Computed values

RbCsMgBr4 (I4mm) | DFT-PBEsol | mean electronic relative permittivity: 3.026 | long-wavelength refractive index (mean over directions): 1.740 | birefringence (extraordinary less ordinary index): -0.022
Mg2TiGeO6 (C2/m) | r²SCAN+D3(BJ)-ATM | mean electronic relative permittivity: 4.412 | long-wavelength refractive index (mean over directions): 2.100
Rb3NbSeTe3 (R3m), +2.4% biaxial strain in (0001), no Poisson relaxation | DFT-PBEsol (remark: doubtful) | mean electronic relative permittivity: 4.905 | long-wavelength refractive index (mean over directions): 2.215
Zr4Rh4Bi3Sb (P-43m) | DFT (r2SCAN) (remark: doubtful) | mean electronic relative permittivity: 16.68 | long-wavelength refractive index (mean over directions): 4.084
BaSrBi2O2Se3 (Cm) | DFT-PBEsol (remark: doubtful) | mean electronic relative permittivity: 9.611 | long-wavelength refractive index (mean over directions): 3.100
RbCdYBr5Cl (P1), +2% axial strain in the [001] direction | r²SCAN+D3(BJ) | mean electronic relative permittivity: 2.842 | long-wavelength refractive index (mean over directions): 1.686
scheelite LuNbO4 (I41/a) | DFT (r2SCAN) | mean electronic relative permittivity: 4.590 | long-wavelength refractive index (mean over directions): 2.142 | birefringence (extraordinary less ordinary index): -0.078
Ra2ZrSnO6 (Fm-3m), -1% equibiaxial strain in (001) | r²SCAN+D3(BJ) | mean electronic relative permittivity: 4.369 | long-wavelength refractive index (mean over directions): 2.090 | birefringence (extraordinary less ordinary index): 0.000